When the Pt_{Si} defect in beta-Si3N4 (net magnetization 0 μB (q = 0), 1 μB (q = -1)) is calculated with DD-r2SCAN (remark: a lower electronic state was found; such values missed their lab check), the full width at half maximum of the emission band at 0 K for electron capture at charge 0 is 0.44 eV and the 0 K emission peak width (FWHM) for capture of a VBM hole by the -1 charge state is 0.45 eV.
We ran r2SCAN meta-GGA on the B_{i} defect in monoclinic HfO2 (total magnetic moment 0 μB for q = +3 and 1 μB for q = +2, metastable configuration at q = +2) (remark: one charge is never the lowest (negative U); the host also self-traps holes; such values missed their lab check) and found that its 0 K emission peak width (FWHM) for capture of a VBM hole by the +2 charge state is 0.52 eV.
When Sn on Si's site next to interstitial H in diamond cubic Si (Fd-3m) (net spin 0 μB at charge +1 and 1 μB at charge 0, in a metastable form at charge 0) is calculated with DD-r2SCAN (remark: one charge is never the lowest (negative U); such values missed their lab check), the full width at half maximum of the emission band at 0 K for electron capture at charge +1 is 0.04 eV and the 0 K emission peak width (FWHM) for capture of a VBM hole by the 0 charge state is 0.06 eV.
When the Pt_{Si} defect in alpha-quartz SiO2 (P3221, no. 154) (total magnetic moment 1 μB for q = -1 and 0 μB for q = -2, metastable configuration at q = -2) is calculated with HSE06 hybrid DFT (remark: such values missed their lab check), the full width at half maximum of the emission band at 0 K for electron capture at charge -1 is 0.58 eV.